| Formula | Space group | Functional | Result |
|---|---|---|---|
| tetragonal BaAu₂F₈ (barium gold fluoride) | I-4, #82 | r2SCAN | mean Bader effective charge QB of Ba 1.79 e; mean Bader effective charge QB of Au 1.55 e; mean Bader effective charge QB of F -0.61 e |
| In3HfBr7 | Cm | r²SCAN+rVV10 | mean Bader effective charge QB of In 0.75 e; mean Bader effective charge QB of Hf 2.30 e; mean Bader effective charge QB of Br -0.65 e |
| hexagonal Mg-Ir-Pt-In compound Mg₃Ir₂PtIn₃ | P-62m, #189 | r2SCAN | mean Bader effective charge QB of Mg 1.59 e; mean Bader effective charge QB of Ir -1.65 e; mean Bader effective charge QB of Pt -2.32 e; mean Bader effective charge QB of In 0.29 e |
| monoclinic RbKHfO₃ (rubidium potassium hafnium oxide) | C2/c, #15 | r2SCAN | mean Bader effective charge QB of Rb 0.85 e; mean Bader effective charge QB of K 0.83 e; mean Bader effective charge QB of Hf 2.54 e; mean Bader effective charge QB of O -1.40 e |
| Sr6AgIn5 | Cmmm | r2SCAN | mean Bader effective charge QB of Sr 1.28 e; mean Bader effective charge QB of Ag -1.22 e; mean Bader effective charge QB of In -1.29 e |
| monoclinic C₁₀H₁₀N₂O₂S | Cc, #9 | r²SCAN+rVV10 | mean Bader effective charge QB of C 0.36 e; mean Bader effective charge QB of H 0.12 e; mean Bader effective charge QB of O -1.19 e; mean Bader effective charge QB of N -1.31 e; mean Bader effective charge QB of S 0.19 e |
| orthorhombic LaCmPo₆ | Amm2, #38 | r²SCAN+rVV10 | mean Bader effective charge QB of La 1.59 e; mean net Bader charge per curium atom 1.53 e; mean Bader effective charge QB of Po -0.52 e |
| monoclinic C₁₀H₁₄Cl₄CoN₄ | C2/c, #15 | r²SCAN+rVV10 | mean Bader effective charge QB of Co 1.16 e; mean Bader effective charge QB of C 0.31 e; mean Bader effective charge QB of N -1.33 e; mean Bader effective charge QB of H 0.27 e; mean Bader effective charge QB of Cl -0.70 e |
| Sc3Ni4Sn2 | P-3m1 | r2SCAN | mean Bader effective charge QB of Sc 1.43 e; mean Bader effective charge QB of Ni -0.83 e; mean Bader effective charge QB of Sn -0.49 e |
| hexagonal Ta₄C₂SbAs | P-6m2, #187 | r2SCAN | mean Bader effective charge QB of Ta 1.53 e; mean Bader effective charge QB of C -2.01 e; mean Bader effective charge QB of Sb -0.85 e; mean Bader effective charge QB of As -1.23 e |
| rhombohedral Hf₂ZrC₂ (hafnium zirconium carbide) | R-3m, #166 | r2SCAN | mean Bader effective charge QB of Hf 1.21 e; mean Bader effective charge QB of Zr 1.92 e; mean Bader effective charge QB of C -2.17 e |
| orthorhombic Si (elemental silicon) | Pbam, #55 | r2SCAN | mean Bader effective charge QB of Si 0.00 e |